Computed values

splitting of chemisorbed CH2OH into adsorbed HCHO and a hydrogen adatom on Al-terminated NiAl(100)
functional: r2SCAN+rVV10//rev-vdW-DF2
remark: not checked against measurements
energy change of the surface reaction, each species adsorbed on its own: -0.92 eV

the reaction CH3CH* → CH3C* + H* on Rh(100)
functional: optB88-vdW//rev-vdW-DF2
remark: not checked against measurements
energy change of the surface reaction, each species adsorbed on its own: -0.78 eV

step SiH4* + I* -> SiH3* + HI* on Si-terminated tetragonal MoSi2(112) at 5.6 I per nm² precoverage, surface cell area 1.24 nm²
functional: rev-vdW-DF2
remark: not checked against measurements; the surface itself rearranges; the layer rearranges into a higher form than its reference, and a lower one may exist; the search may have missed a lower arrangement of the layer
energy change of the surface reaction, each species adsorbed on its own: 0.46 eV

reaction CH3OH* → CH3O* + H* on Ir(211) precovered with 1.6 hfac per nm², 1.82 nm² cell, hfac: hexafluoroacetylacetonate
functional: r2SCAN+rVV10//rev-vdW-DF2
remark: not checked against measurements
energy change of the surface reaction, each species adsorbed on its own: -0.37 eV

the reaction CH3CH2CH2* → CH3CH2CH* + H* on Si/Ti-terminated Ti5Si3(0001)
functional: rev-vdW-DF2
remark: not checked against measurements; the program warned about an electronic state
energy change of the surface reaction, each species adsorbed on its own: -0.74 eV

HCOOH(ads) → COOH(ads) + H(ads) on Ru(0001) at a CO precoverage of 5.9 nm⁻², surface cell area 1.02 nm²
functional: RPBE//rev-vdW-DF2
remark: not checked against measurements
energy change of the surface reaction, each species adsorbed on its own: -0.61 eV

amorphous phase of Zn2SiO4, reaction Zn-O + HCl → Zn-Cl + H-O of one molecule with one Zn-O bond, scissile Zn–O bond of 1.92 Å, picked for low TS and product energy, attacked Zn bound to 4 O, leaving O bound to 1 Si and 2 Zn at angles of 94° and 153° to the bond
functional: r2SCAN on r2SCAN+rVV10 geometries
remark: the same calculation in r2SCAN+rVV10 missed its lab check on reaction energies; a learned potential made the glass; other bonds change too; the search is unsure in glasses with a metal; the molecule splits at another bond first; the attacked bond doesn't fully break; counted from a lower form of the glass
ΔE_rxn (vs. free molecule + empty glass, negative = favourable): -1.83 eV

amorphous phase of La2Si2O7, reaction Si-O + NH3 → Si-NH2 + H-O of one molecule with one Si-O bond, at one typical 1.61 Å bond of the attacked SiO4 unit, leaving O shared by 1 Si and 2 La, its other bonds at 95° and 139° to this one
functional: r2SCAN+rVV10
remark: this method missed its lab check on reaction energies; a learned potential made the glass; other bonds change too; the search is unsure in glasses with a metal; the attacked bond doesn't fully break
ΔE_rxn (vs. free molecule + empty glass, negative = favourable): 0.80 eV

amorphous InGaZnO4, reaction Zn-O + H2S → Zn-SH + H-O of one molecule with one Zn-O bond, at one 1.97 Å bond picked for a low transition state and for a low product, with the attacked Zn bonded to 4 O, and the leaving O to 2 Zn and 2 In at angles of 84°, 113° and 166° to the bond
functional: PBE0-D3(BJ) on r2SCAN+rVV10 geometries
remark: the same calculation in r2SCAN+rVV10 missed its lab check on reaction energies; a learned potential made the glass; other bonds change too; the search is unsure in glasses with a metal; the attacked bond doesn't fully break
ΔE_rxn (vs. free molecule + empty glass, negative = favourable): -0.42 eV

amorphous phase of LaAlO3, reaction Al-O + CH3OH → Al-OCH3 + H-O of one molecule with one Al-O bond, single representative site, bond length 1.75 Å, nearest neighbors 4 O for the attacked Al and 2 Al and 2 La for the leaving O, whose other bonds lie at 85°, 121° and 126° to the breaking bond
functional: r2SCAN on r2SCAN+rVV10 geometries
remark: the same calculation in r2SCAN+rVV10 missed its lab check on reaction energies; a learned potential made the glass; other bonds change too; the search is unsure in glasses with a metal; the attacked bond doesn't fully break
ΔE_rxn (vs. free molecule + empty glass, negative = favourable): 2.76 eV

the reaction W(C2H5)F* → WF* + C2H5* on W(110)
functional: r2SCAN+rVV10//rev-vdW-DF2
remark: this method puts whole depositions too far uphill
energy change of the surface reaction, each species adsorbed on its own: -0.18 eV

silicon-rich hydrogenated amorphous silicon nitride (SiN:H) with 13% H (modelled as Si52N56H16), reaction Si-N + HCl → Si-Cl + H-N of one molecule with one Si-N bond, at one 1.71 Å bond picked as typical, with the attacked Si bonded to 4 N, and the leaving N to 3 Si at angles of 105° and 117° to the bond
functional: r2SCAN+rVV10
remark: this method missed its lab check on reaction energies; the glass is a bond-switching model; the attacked bond doesn't fully break
ΔE_rxn (vs. free molecule + empty glass, negative = favourable): 0.96 eV

otherwise H-covered Ge(110), reaction AsH2* + H* → AsH* + H2(g) (elimination from an adsorbed fragment; the group's H leaves with the other site's H) at two bonded surface atoms (Ge-AsH2 and Ge-H), 1.36 nm² cell
functional: r2SCAN+rVV10
remark: not checked against measurements
reaction energy to separated products at the most favourable site found: 1.28 eV

MoF6* → MoF5* + F* on Mo(110) precovered with 10.7 F/nm², surface cell area 1.12 nm²
functional: rev-vdW-DF2
remark: this method puts whole depositions too far uphill; the layer rearranges into a higher form than its reference, and a lower one may exist; an adsorbed state may be short-lived; it may split as it lands; the layer has a lower arrangement that the search missed
energy change of the surface reaction, each species adsorbed on its own: -1.23 eV

Cl-terminated Si0.5Ge0.5(100)-(2×1) with one Cl per dimer atom, etch step (*Si)2SiCl2 → the surface without it + SiCl2(g) (SiCl2 leaving; once the site has reacted with 1 HCl), at the Si that starts bonded to Cl at 2.06, Cl at 2.07, Si at 2.36 and Si at 2.38 Å, whose 2.36 Å bond breaks, whose 2.38 Å bond breaks, 1.22 nm² cell
functional: r2SCAN+rVV10
remark: not checked against measurements; includes the strain of a crowded layer; one random arrangement of the alloy; other bonds change too
ΔE_rxn to the adsorbed (pre-desorption) products: 2.23 eV

a-SiO2 slab carrying 1.4 free OH per nm² of surface, etch step (*O)3SiF + HF(g) → (*O)2SiF2 + *OH (HF breaking the Si-O back bond, with a neighbouring group of the surface as the proton's relay), Si site with initial bond lengths Si-F 1.58 Å and Si-O 1.62, 1.64, 1.66 Å, breaking the 1.62 Å bond, 1.45 nm² cell
functional: RPBE//r2SCAN+rVV10
remark: not checked against measurements; one patch of a glass that a learned potential made; one site of one small amorphous model; the surface is metastable, as it has a lower form
energy change on forming the product from the separated reactants at the most favourable site identified: -1.38 eV